Task: estimate the HSE06 result for LaTaO$_{4}$ (Pbca).
Answer: electron effective mass 0.54 electron masses

Task: estimate the r2SCAN result for Pb3Zn3SeTe5 (P2/m).
Answer: lattice constant a 7.514 Å, lattice constant b 4.337 Å, lattice constant c 10.42 Å, density 7.512 g/cm³, mean distance to the nearest neighbour 2.890 Å and β of the conventional cell 92.25 °

Q: What does PBEsol give for Ag2Ni5 (I4/mmm)?
A: The bulk modulus is 180 GPa.

Q: What does HSE06 give for Zn$_{2}$PbAs$_{3}$ (Cm) (remark: doubtful: it includes the strain energy of another functional's geometry)?
A: The formation energy is -0.1 eV per atom.